formula, symmetry, system, method, remark, result
Mg_6 cluster on an h-BN monolayer, -, lowest in energy among the heaped or upright isomers, r²SCAN+rVV10, -, shortest Mg-Mg distance in the cluster 2.92 Å; minimum distance to surface N atoms 2.67 Å; Bader charge transfer from the cluster to the support (positive when the cluster loses electrons) 0.21 e; net spin magnetization of the cluster by Hirshfeld partitioning 0.0 μB; adhesion energy from a single-point free-cluster reference at the supported geometry (positive if bound) 0.63 eV
gaseous PH2Et, -, name: ethylphosphine, binary-encounter-Bethe (BEB) theory on G0W0 levels//ωB97X-D3(BJ), not checked against measurements, electron-impact TICS at 70 eV 10.6 Å²; electron-impact TICS at 100 eV 10.1 Å²; electron-impact TICS at 200 eV 7.71 Å²; electron-impact TICS at 500 eV 4.38 Å²; electron-impact TICS at 1000 eV 2.62 Å²
"vacancy-compensated Mg-doped Pca2₁ HfO2, Mg on 6.25% of cation sites and vacancies on 3.12% of O sites", -, "film constrained in plane to the (001) net of the polar phase, biaxially strained by -2%, own lowest-energy orientation, alloy modeled by one Hf30Mg2O62 SQS", DFT (r2SCAN), not checked against measurements, smallest pseudocubic lattice constant 4.934 Å; middle pseudocubic lattice parameter 5.116 Å; longest edge of the pseudocubic cell 5.250 Å
amorphous In-Zn oxide (In:Zn = 1:5), -, "In atom (bonded to 6 O; 3.47 Å from the defect) at an O vacancy (charge +2; the missing O was bonded to 4 Zn; nearest metals Zn at 2.0 Å, Zn at 2.1 Å, Zn at 2.3 Å, Zn at 2.5 Å and Zn at 3.3 Å)", HSE06 on r²SCAN geometries, "such values missed their lab check, which had only other elements; a learned potential made the glass; includes a lasting rearrangement of the glass; the sign means little, as η is near 1", ¹¹⁵In nuclear quadrupole coupling constant (C_Q) 224 MHz
non-crystalline In-Ga oxide of metal composition In:Ga = 2:1, -, "Ga atom (bonded to 5 O; 3.31 Å from the defect) at interstitial H (charge -1; as a hydroxyl; nearest metals In at 2.6 Å, In at 2.6 Å, In at 2.6 Å, Ga at 2.8 Å and In at 2.9 Å)", DFT (r2SCAN), "not checked against measurements; a learned potential made the glass; it may ionize in a larger cell; metals trap two of the electrons, and in HSE06 such forms are almost never as stable as charge +1; without the cell's charged background, about 0.2 eV higher per unit of positive charge; with the core hole its sign may differ", initial-state Ga 1s core-level binding energy shift relative to the Ga average in the defect-free film -0.41 eV; change in the atom's initial-state Ga 1s binding energy on introducing the defect -0.07 eV
Nb4N3, I4/mmm, "interstitial O (O(i)), O pushes one N aside and takes its lattice position, H2O/H2 atmosphere at 1 bar of each gas, barring compound formation", DFT (r2SCAN), "not checked against measurements; the lowest interstitial has a host atom off its site, which may take a high barrier to reach; in the undisturbed crystal it would dissolve less, bind to vacancies more strongly and perhaps move faster; beyond the dilute limit, so only a formal value", log10 of the oxygen solubility (atoms per host atom) at 100 °C 2.9; log10 of the oxygen solubility (atoms per host atom) at 400 °C 0.8; log10 of the oxygen solubility (atoms per host atom) at 800 °C 0.0
porous organosilica glass (SiCOH) with Me/Si = 2/3 (simulation cell: Si27C18O45H54), -, "one NO molecule, site of lowest insertion energy in one supercell, nearest atom of the unperturbed glass 2.82 Å from its center, tightest contact N–H 2.67 Å", r²SCAN on r²SCAN+rVV10 geometries, not checked against measurements; the glass is a bond-switching model; the search can miss sites where the gas takes an electron or reacts, "E_sol (vs. free gas, < 0 if bound) -0.09 eV"
substitutional N on the Si site with added H near the HfO2/Si(001) interface, -, "2.1 Å beneath the top (001) surface of Si in contact with HfO2, interface 1", hybrid DFT (HSE06), one site in one model; its depth differs with its charge; this method missed its lab check, "29Si isotropic hyperfine interaction at the main spin-bearing atom, charge state +1 -160.0 MHz"
cubic yttria, -, "Bi replacing Y (BiY), charge +1, spin 1/2, on the Y site with 6 O at a mean 2.28 Å, about S6 symmetry, nucleus: O with 4 Y at 2.24 to 2.33 Å, 4.7 Å from the atom with the most spin, mean of 6 alike", hybrid DFT (HSE06), this charge is never the stable one, ¹⁷O A-tensor eigenvalue of smallest magnitude -0.42 MHz; intermediate-magnitude principal value of the ¹⁷O hyperfine tensor -0.53 MHz; ¹⁷O A-tensor eigenvalue of largest magnitude -2.87 MHz; core correction A_1c to the ¹⁷O Fermi-contact hyperfine coupling 0.64 MHz
CCCC(C)O* → CCCCC* + O* on θ-CuAl2(101) (Al/Cu-terminated), -, -, r²SCAN+rVV10//rev-vdW-DF2, the same calculation in rev-vdW-DF2 missed its lab check; the surface itself rearranges, forward activation barrier from the adsorbed reactant 0.89 eV
"cleavage of hydrogen from surface-bound CH2CH(CH2)NH2, with CH2CH(CH2)NH and H both staying adsorbed, on NiAl(100) terminated by aluminum", -, -, RPBE//rev-vdW-DF2, not checked against measurements, reaction energy for separately adsorbed reactants and products -0.75 eV
zircon-type hafnium orthosilicate, -, "La replacing Hf (LaHf), total magnetization (μB): 2 for q = +1, 1 for q = 0", HISS, such values missed their lab check, "PL FWHM (0 K, electron capture, initial charge +1) 0.64 eV"
gaseous Si(OMe)2(OEt), -, name: ethoxodimethoxosilicon, G0W0@ωB97X-D3(BJ)//ωB97X-D3(BJ), not checked against measurements, "binding energy of occupied level 7, counted from the highest, with levels of like energy grouped 12.6 eV; binding energy of occupied level 8, counted from the highest, with levels of like energy grouped 13.4 eV; binding energy of occupied level 9, counted from the highest, with levels of like energy grouped 13.8 eV; binding energy of occupied level 10, counted from the highest, with levels of like energy grouped 14.5 eV; binding energy of occupied level 11, counted from the highest, with levels of like energy grouped 15.3 eV; binding energy of occupied level 12, counted from the highest, with levels of like energy grouped 15.8 eV"
AlN(0001) slab with three F adatoms per four first-layer Al atoms, -, "surface F atom (bonded to Al; level with the adsorbate-free surface's top heavy atom; one of 5 alike) beside intact adsorbed AlCl3, adsorbed at an areal density of 1.00/nm²", r²SCAN on r²SCAN+rVV10 geometries, "the slab has an unscreened polarization field; partly dissociated, with a bond stretched by over 18%; at best metastable, as a reacted form is lower; a bond of the surface opens", "atoms-in-molecules (AIM) charge on F in the ground state -0.85 e; F Bader charge (core-hole state, incl. hole charge) 0.00 e; range of initial-state F 1s core-level shifts among like atoms (max − min) 0.48 eV"
a-InGaZnO (In:Ga:Zn = 1:4:1), -, "Ga atom (with a share of the trapped electrons; neighbours O at 1.88, 1.92 and 1.94 Å; nearest metal Ga at 2.56 Å; 1.84 Å from the defect) at an O vacancy holding one H (charge -1; as H on metal; the missing O was bonded to 3 Ga and 1 Zn; nearest metals Ga at 1.5 Å, Ga at 1.8 Å, Zn at 2.2 Å, Ga at 2.4 Å and Zn at 3.4 Å)", LAK on r²SCAN geometries, "such values missed their lab check; a learned potential made the glass; it may ionize in a larger cell; metals trap two of the electrons, and in HSE06 such forms are almost never as stable as charge +1", ⁷¹Ga quadrupolar coupling constant C_Q 27.0 MHz; asymmetry parameter of the nuclear quadrupole interaction 0.61
the reaction CH2C* + O* → CHC* + OH* on Rh(100), -, -, harmonic transition-state theory on RPBE//rev-vdW-DF2, -, "log10 k_fwd (s⁻¹ per site, unit coverages) at 200 °C 4.1; log10 k_fwd (s⁻¹ per site, unit coverages) at 300 °C 5.6; log10 k_fwd (s⁻¹ per site, unit coverages) at 400 °C 6.7; base-10 logarithm of the per-site reverse rate constant in s⁻¹ at 300 °C and unit coverages 3.9"
"fluorinated monoclinic ZrO2(-111), with 18.0 F per nm²", -, "reaction Zr(dmae)3* + F* → Zr vacancy + ZrF(dmae)3(g) (dmae = 2-dimethylaminoethoxide) at a top Zr atom (originally bonded to 6 F; already out on the surface, 6.4 Å from its lattice site), in a rebuilt form of the surface, 1.33 nm² cell", rev-vdW-DF2//r²SCAN+rVV10, "not checked against measurements; crowded by its periodic images; includes a rearrangement of the surface; the surface has many rebuilt forms, and lower ones may exist; the surface is metastable, as it has a lower form", etch product desorption energy 3.46 eV
α-quartz SiO2, P3221, "F on O's site next to interstitial H, net spin 1 μB at charge +1 and 0 μB at charge 0", hybrid DFT (HSE06), "one charge is never the lowest (negative U); one vibration describes it poorly; such barriers missed their lab check, and real ones can be far lower", "classical electron trapping barrier from configuration-coordinate potential energy curves, defect charge +1 before capture 2.26 eV"
bare InAs(110), -, "reaction Sn (adatom) + In (top layer) → Sn (top layer) + In (adatom) (incorporation of an adatom), periodic surface cell, 1.57 nm²", r²SCAN+rVV10, -, average distance from the Sn adatom to its bonded host neighbors 3.10 Å; avg. Sn-host bond distance (top-layer site) 2.82 Å
β-Ga2O3:V (C2/m) with [V] = 3.2×10²¹ cm⁻³ (8.33% of the Ga sites), -, "periodically repeated neutral dopants, site with 6 O neighbors, r2SCAN lattice constants of the pristine host, no SOC", HSE06 on r²SCAN geometries, not checked against measurements, calculated E_C − E_V of the undoped host 4.151 eV
gaseous CFClBrI, -, name: bromochlorofluoroiodomethane, G0W0@ωB97X-D3(BJ)//ωB97X-D3(BJ), -, "binding energy of occupied level 1, counted from the highest, with levels of like energy grouped 10.1 eV; binding energy of occupied level 2, counted from the highest, with levels of like energy grouped 10.4 eV; binding energy of occupied level 3, counted from the highest, with levels of like energy grouped 11.4 eV; binding energy of occupied level 4, counted from the highest, with levels of like energy grouped 11.9 eV; binding energy of occupied level 5, counted from the highest, with levels of like energy grouped 12.8 eV; binding energy of occupied level 6, counted from the highest, with levels of like energy grouped 14.0 eV"
the reactant complex of the gas-phase ligand exchange Mo(CH2CHCH2)Cp(CO)2 + Al(CH3)2Cl → MoCpCl(CO)2 + Al(CH2CHCH2)(CH3)2, -, singlet, PBE0-D3(BJ)//ωB97X-D3(BJ), not checked against measurements, ΔH_298 with respect to the isolated reactants -70.1 kJ/mol
hydroxylated rutile SnO2(110) with surface densities of 4.7 terminal and 4.7 bridging OH per nm², -, "surface Sn atom (bonded to 5 O, and to O of the adsorbate; 1.9 Å below the adsorbate-free surface's top heavy atom) beside the adsorbed product of the step OH* + EtOH → OEt* + H2O, adsorbed at an areal density of 0.78/nm²", r²SCAN ΔSCF on r²SCAN+rVV10 geometries, "its lab check passed, but had no case like this; the product may have lower forms", Sn 3d5/2 CLS relative to the substrate component 0.02 eV; initial-state contribution to the Sn 3d5/2 core-level shift relative to the substrate peak -0.10 eV; final-state contribution to the Sn 3d5/2 core-level shift relative to the substrate peak 0.12 eV
a 5-atom Ti cluster on bare monoclinic HfO2(-111), -, unreacted with the surface, rev-vdW-DF2, the same calculation in r2SCAN+rVV10 missed its lab check; the flat form isn't level, energy of the non-flat (heaped or upright) geometry referenced to the flat-lying geometry -0.17 eV
V_O in amorphous In-Ti-O (In:Ti = 5:1 at. ratio), -, "site mean, E_F set to the CBM, μ = ½E(O2)", HSE06 (relaxed in HSE06), "a learned potential made the glass; not checked against measurements; single trapped electrons weren't searched, and may be lower in hybrids; some of its traps are shallow in r2SCAN, and may ionise in a larger cell", energy of formation for charge state 0 3.39 eV
non-crystalline Ga-Zn oxide of metal composition Ga:Zn = 2:1, -, "Ga atom (neighbours O at 1.84, 1.85 and 1.91 Å; H at 1.57 Å; nearest metal Zn at 2.96 Å; 1.57 Å from the defect) at interstitial H (charge -1; as H on metal; nearest metals Ga at 1.6 Å, Ga at 2.7 Å, Zn at 2.8 Å, Zn at 3.0 Å and Ga at 3.0 Å)", r²SCAN ΔSCF, "not checked against measurements; a learned potential made the glass; usually not the lowest form at this charge; includes a lasting rearrangement of the glass; without the cell's charged background, about 0.2 eV higher per unit of positive charge", Ga 2p core-level binding energy shift relative to the Ga average in the defect-free film -0.44 eV
gaseous SiF3(iPr-amd), -, "name: (N,N'-diisopropylacetamidinato)trifluorosilane", ωB97M-V//ωB97X-D3(BJ), -, energy of the optimised cation relative to the vertically ionised molecule -0.31 eV
2H-MoSe2 (P63/mmc) with V on 4.17% of the Mo sites (6.7×10²⁰ cm⁻³), -, "bulk layered crystal, periodic array of neutral dopants, at the undoped r2SCAN+rVV10 lattice, no spin-orbit coupling", HSE06 on r²SCAN+rVV10 geometries, not checked against measurements; the sampled k-points may miss some valleys, hole Fermi energy (E_v − E_F) with the acceptors replaced by host atoms and their holes compensated by jellium 0.320 eV
amorphous Al2SiO5, -, "reaction Al-O + HCl → Al-Cl + H-O of one molecule with one Al-O bond, at the bond with the lowest transition state found", r²SCAN+rVV10, "barely checked against measurements; a learned potential made the glass; probably about 0.2 eV too low, to judge by coupled cluster on molecules; the search is unsure in glasses with a metal; the molecule may have easier ways to react", barrier to reaction from the molecule's energetically most favourable state beside the bond 0.35 eV
zincblende gallium antimonide, -, "interstitial H paired with a Ga-on-Sb antisite defect (H(i)–Ga(Sb)), charge -1, Cs but nearly C3v symmetry, local vibrational mode: the highest of 5, an asymmetric Ga-H-Ga stretch", DFT (r2SCAN), "rough, as the stretch pulls hard on its neighbours", H→D isotope shift of the defect's harmonic vibrational frequency -575.8 cm-1; harmonic H/D frequency ratio with the defect's H replaced by D 1.410
gaseous TiCl3(Me-amd), -, "name: trichloro(N,N'-dimethylacetamidinato)titanium", G0W0@ωB97X-D3(BJ)//ωB97X-D3(BJ), not checked against measurements, "binding energy of occupied level 19, counted from the highest, with levels of like energy grouped 24.0 eV; binding energy of occupied level 20, counted from the highest, with levels of like energy grouped 24.0 eV; binding energy of occupied level 21, counted from the highest, with levels of like energy grouped 24.2 eV; binding energy of occupied level 22, counted from the highest, with levels of like energy grouped 24.3 eV; binding energy of occupied level 23, counted from the highest, with levels of like energy grouped 27.5 eV; binding energy of occupied level 24, counted from the highest, with levels of like energy grouped 30.3 eV"
"Zn hopping along the Rh/TiN coincidence interface (Rh(111) ∥ TiN(111), Ti-terminated)", -, "16:13 supercell match, relative rotation 13.9°, with the strain (-0.4% and -0.4%) applied to TiN", DFT (PBEsol), the same calculation in r2SCAN missed its lab check; an idealized interface, relative stability of substitutional Zn (energy above the lowest-energy Zn state there) 0.00 eV